First-principles data

N (P63/mmc), -1% (0001) biaxial strain by PBEsol+D3 → conduction-band effective mass 1.74 m_e
Rb2InGaAs2O (Cm) by GGA-PBEsol → conduction-band effective mass 0.14 m_e
CH4N2Te (P21212), external pressure of 0.5 GPa by rVV10 (remark: doubtful) → conduction-band effective mass 1.25 m_e
LuGaCl6 (C2) by r²SCAN+D3(BJ) → conduction-band effective mass 1.06 m_e
TiS3 (P21/m) by GLLB-SC → conduction-band effective mass 0.77 m_e
Sn4H8N2S2 (C2/c), -2% biaxial strain in the (001) plane by r²SCAN → conduction-band effective mass 0.69 m_e
orthopyroxene MgGeO3, -2.25% (001) biaxial strain by r²SCAN → conduction-band effective mass 0.39 m_e
Ga2Al2P3Sb (Cm) by GGA-PBEsol (remark: doubtful) → conduction-band effective mass 0.30 m_e
alpha-CF4 (C2/c), external pressure of 8 GPa by PBEsol+D3(BJ) → conduction-band effective mass 0.80 m_e
C10H15N3O8 (P1), external pressure of 2 GPa by DFT-LDA (remark: doubtful) → conduction-band effective mass 4.14 m_e
RbLa2TlSe4 (P-6m2) by rSCAN → conduction-band effective mass 0.98 m_e
C12H8AuN5O3 (C2) by rVV10 → conduction-band effective mass 4.00 m_e
Li2RaGeSe4 (I-42m), -0.8% uniaxial strain along [100] by GGA-PBEsol → conduction-band effective mass 0.39 m_e
MgLu2SiO6 (R-3) by GGA-PBEsol → conduction-band effective mass 0.40 m_e
Ga2S3 (Cm), uniaxially strained by +0.8% along [001] by r²SCAN → conduction-band effective mass 0.35 m_e
SrAg2S2 (I41/amd) by r²SCAN → conduction-band effective mass 0.28 m_e
Ba3As2S8 (P-3m1), +1.5% (0001) biaxial strain by mBJ → conduction-band effective mass 0.51 m_e
V2O5 (C2/c), in the unit cell of Ta2O5 by GLLB-SC → conduction-band effective mass 2.45 m_e
SrMg2Sb2O8 (R-3) by mBJ → conduction-band effective mass 0.54 m_e
Pb3Ti2O5F4 (I4/mmm), external pressure of 16 GPa by GGA-PBEsol → conduction-band effective mass 0.58 m_e
PbMnZnF6 (P312) by BEEF-vdW → conduction-band effective mass 0.62 m_e
MgCu2TiTe4 (I-4) by r²SCAN (remark: doubtful) → conduction-band effective mass 0.81 m_e
ZnGeF6 (P-31c) by DFT-LDA → conduction-band effective mass 0.50 m_e
SnPt2O6 (C2/m), [001]–[010] shear strain: +1.5% by rev-vdW-DF2 (remark: doubtful) → conduction-band effective mass 1.17 m_e